Simulation summary

GGA-PBE run on AuTa3 [Fm-3m, No. 225] (remark: doubtful: it includes the strain energy of another functional's geometry) finished: alloy formation energy referenced to the Im-3m phases of tantalum and gold = 87.17 meV per atom